GGA-PBE predicts that Mn₃Ni₅ in Im-3m has a magnetic moment of 1.75 μB/atom.

SevenNet-0 (machine-learned potential) gives WSiC₂ in P-4m2 (remark: without LO-TO splitting) a highest optical phonon frequency at Γ of 685 cm⁻¹.